First-principles data

bixbyite indium oxide, zinc-nitrogen pair (Zn_In–N_O), charge +3, spin 1/2, on the In site with 6 O at a mean 2.19 Å, about C1 symmetry, nucleus: Zn with 1 N at 1.93 Å and 3 O at 1.93 to 1.95 Å, part of the defect, 1.93 Å from the atom with the most spin by HSE06 -> ⁶⁷Zn electric quadrupole coupling e²qQ/h 28.4 MHz, asymmetry parameter of the electric-field-gradient (EFG) tensor 0.58, Voronoi spin population of the atom 0.027 electrons, spin-up minus spin-down s occupation in the atom's PAW sphere 0.004 electrons, l = 1 component of the spin population in the atom's PAW sphere 0.014 electrons, d-projected spin magnetization within the atom's PAW sphere 0.014 electrons
CCHCHCHCHC adsorbed on the Ir(100) surface by r2SCAN+rVV10//rev-vdW-DF2 (remark: the same calculation in rev-vdW-DF2 missed its lab check) -> formation energy with CH4(g) and H2(g) as reference states 5.74 eV
adsorbate-free Rh(111), band of the antisymmetric deformation of CH3 bonded to In (4 modes per cell) at the reacting site after the step InMe3 → InMe2* + Me*, in-plane cell area of 1.0 nm² by r2SCAN+rVV10 (remark: not checked against measurements; the product may have lower forms) -> absolute IR intensity A per cell (E-field perpendicular to the surface) 0.1 km/mol
Al3Ir (P63/mmc) by r²SCAN (remark: not checked against measurements) -> bulk ballistic conductance per unit area along [11-20] at 300 K 0.235 ×10¹⁵ S/m²
non-crystalline In–Ga–Zn oxide with [In]:[Ga]:[Zn] = 1:1:2, In atom (with a share of the trapped electrons; neighbours O at 2.23, 2.23 and 2.33 Å; nearest metal Zn at 2.84 Å; 2.91 Å from the defect) at interstitial H (charge -1; as a hydroxyl; nearest metals Ga at 2.3 Å, Ga at 2.4 Å, In at 2.8 Å, In at 2.8 Å and Zn at 2.9 Å) by r²SCAN (remark: not checked against measurements; a learned potential made the glass; it may ionize in a larger cell; metals trap two of the electrons, and in HSE06 such forms are almost never as stable as charge +1; includes a lasting rearrangement of the glass; without the cell's charged background, about 0.2 eV higher per unit of positive charge; with the core hole its sign may differ) -> initial-state In 1s core-level binding energy shift relative to the In average in the defect-free film 0.45 eV, initial-state chemical shift of the In 1s XPS binding energy from the same atom's defect-free value 0.15 eV
amorphous ZrO2, one triplet O2 molecule, at one cell's lowest site, centred 1.36 Å from the nearest atom of the undisturbed glass, closest contact O to Zr 2.32 Å by rev-vdW-DF2 on r2SCAN+rVV10 geometries (remark: not checked against measurements; a learned potential made the glass; bonds of the glass change; the search can miss sites where the gas takes an electron or reacts; the gas is partly an ion, which semilocal DFT favours; some of the gas's spin passes to the glass) -> solution energy (relative to the free gas, negative if bound) 0.91 eV
cobalt diffusing through bulk copper by PBEsol (remark: the same calculation in r2SCAN missed its lab check) -> Q = E_f + Em (E_f = 0 if no defect must form) 2.36 eV
cubic carbon (Fd-3m, #227), silicon-nitrogen pair (Si_C–N_C), charge -1, Cs symmetry, local vibrational mode: the highest of 2 by r²SCAN -> harmonic wavenumber ν̃ 1434 cm-1, harmonic frequency ω with nitrogen-15 substituted for the defect's nitrogen-14 atom 1412 cm-1
H2O adsorbed on Mo(321) precovered with 1.8 acac per nm², 1.67 nm² cell, acac: acetylacetonate by optB88-vdW//rev-vdW-DF2 (remark: the same calculation in rev-vdW-DF2 missed its lab check on clean surfaces; the layer has a lower arrangement that the search missed; the clean surface's cell may differ in width) -> ΔE_ads relative to the clean surface (positive = weaker adsorption) 0.11 eV
non-crystalline In–Ga–Zn oxide with [In]:[Ga]:[Zn] = 2:1:3, Zn atom (bonded to 4 O; 3.94 Å from the defect) at an O vacancy (charge 0; the missing O was bonded to 3 In; nearest metals In at 1.9 Å, In at 2.0 Å, In at 2.6 Å, Ga at 2.7 Å and Ga at 3.2 Å) by r²SCAN (remark: such values missed their lab check; a learned potential made the glass) -> ⁶⁷Zn quadrupolar coupling constant C_Q 12.1 MHz, EFG tensor asymmetry 0.53
amorphous oxide of Ga and Zn in the atomic ratio 5:1, Ga atom (bonded to 4 O; 1.74 Å from the defect) at an O vacancy holding two H (charge 0; as two H on metals; the missing O was bonded to 3 Ga; nearest metals Ga at 1.7 Å, Ga at 1.9 Å, Ga at 2.0 Å, Ga at 3.2 Å and Zn at 3.2 Å) by r²SCAN (remark: such values missed their lab check; a learned potential made the glass; includes a lasting rearrangement of the glass) -> ⁷¹Ga NMR quadrupolar coupling parameter C_Q 15.5 MHz, EFG tensor asymmetry 0.53
clean AlN(10-10), ordered monolayer of the carboxylic acid C9H18O2 (R-COOH → RCOO* + H*, R = octyl, H* on a surface anion), 4.32 molecules/nm², 2 per cell by BEEF-vdW on rev-vdW-DF2 geometries (remark: not checked against measurements) -> monolayer formation energy per molecule from the uncoated substrate and the vapor (negative values favorable) -4.35 eV